{"compound": "FeIrRhPd", "space_group": "P4mm", "system": "neutral Ir-on-Rh antisite, 32-atom cell", "method": "r²SCAN", "remark": "doubtful", "mean outward shift of the defect site's first shell of neighbours [Å]": -0.003, "largest shift of a host atom [Å]": 0.011}
{"compound": "ordered Si0.5Sn0.5(001) surface", "space_group": "No. 199", "system": "3.6 Å film with H-terminated surfaces", "method": "HSE06", "computed smallest direct gap [eV]": 2.695}
{"compound": "ordered Sn0.4Ge0.2Si0.4", "space_group": "No. 1", "system": "tin-site phosphorus (site 2 of 4), on 1 of 12 sublattice sites", "method": "MS1", "remark": "doubtful: it includes the strain energy of another functional's geometry", "substitution energy [eV]": 0.4}
{"compound": "PbLa3C", "space_group": "No. 166", "system": "lead-site bismuth, on 1 of 7 sublattice sites", "method": "r²SCAN", "density of states within about 0.4 eV of the Fermi level [states/eV per atom]": 0.556}
{"compound": "CoIr8", "space_group": "No. 139", "method": "r²SCAN", "bulk modulus [GPa]": 366}
{"compound": "Pt3CoLa2Ge4", "space_group": "No. 21", "system": "platinum-site palladium (4-fold site), on 1 of 9 sublattice sites", "method": "r²SCAN", "density of states within about 0.4 eV of the Fermi level [states/eV per atom]": 0.481, "spin polarisation near the Fermi level [%]": -5.18, "net spin moment of the cell [μB]": 4.244, "largest spin moment on one atom [μB]": 1.540}
{"compound": "Ca2NCl", "space_group": "P63/mmc", "system": "(11-20) surface, 9.0 Å film", "method": "PBEsol", "computed band gap [eV]": 1.3}
{"compound": "In2CuPd9", "space_group": "No. 123", "system": "neutral palladium vacancy (site 1 of 4), 24-atom supercell", "method": "r²SCAN", "mean outward shift of the defect site's first shell of neighbours [Å]": -0.063, "largest shift of a host atom [Å]": 0.100}
{"compound": "Zn3AgAu4Sr2", "space_group": "No. 21", "system": "zinc-site cobalt (5-fold site), on 1 of 9 sublattice sites", "method": "PBEsol", "remark": "doubtful", "substitution energy [eV]": 1.5}
{"compound": "SnHfSSe3", "system": "neutral selenium vacancy (site 3 of 3) in a sheet, 24-atom supercell", "method": "HSE06", "remark": "doubtful", "electron affinity [eV]": 5.0}
{"compound": "BiCu2La5", "space_group": "No. 140", "method": "LDA", "density of states within about 0.4 eV of the Fermi level [states/eV per atom]": 1.203}
{"compound": "Sc2SbBi", "space_group": "No. 194", "method": "PBEsol", "density of states within about 0.4 eV of the Fermi level [states/eV per atom]": 0.298, "shear modulus (Hill average) [GPa]": 35.39, "Young's modulus (Hill average) [GPa]": 90.51, "elastic constant C11 [GPa]": 98.57, "elastic constant C12 [GPa]": 46.34, "elastic constant C13 [GPa]": 54.75}
{"compound": "Y2VO5", "space_group": "C2/c", "system": "Ta substituting for Y (6-fold site), 1 in 8", "method": "HSE06", "remark": "doubtful", "computed widest gap near the Fermi level [eV]": 2.302}
{"compound": "MgCd4Se5", "system": "(010) film, about 9 Å thick ({110} on the underlying cubic axes), with Te for the outermost Se", "method": "HSE06", "ionization potential [eV]": 5.8}
{"compound": "Cd2HgZnS4", "space_group": "P-4m2", "system": "P substituting for S (next to 2 Cd and 2 Hg), 1 in 16", "method": "HSE06", "computed gap between filled and empty levels [eV]": 0.000}
{"compound": "TaCr2MnO8", "system": "(010) thin film, ≈10-Å-thick layer, indices in the ordered crystal's lattice basis", "method": "r²SCAN", "remark": "not the ground state", "computed band gap [eV]": 0.0}